DFT results

Crystal; Symmetry; Theory; Remark; E_f [eV/atom]
Mo5Ir; Cmmm; DFT (PBEsol); -; 0.09
ordered Sb0.5As2.5Ga2; R3m; DFT (PBEsol); -; -0.13
ordered CGe0.5Si3.5; R3m; r2SCAN+rVV10; doubtful: it includes the strain energy of another functional's geometry; 0.30
YZrIn2; Fm-3m; hybrid DFT (HSE06); -; -0.34